First-principles data

compound & case & functional & remark & out-of-plane IR intensity per cell [km/mol] \\
\hline
(101) surface of α-cristobalite SiO$_{2}$ with 4.9 Q³ silanols/nm² & band of the O-H stretch of weakly hydrogen-bonded OH bonded to Si (the lower in wavenumber of 2 such; one mode per cell) at the reacting site before the step O-H* + SiH3(NiPr2) → O-SiH3* + HNiPr2, 1.6 nm² cell & rev-vdW-DF2 & not checked against measurements & 17 \\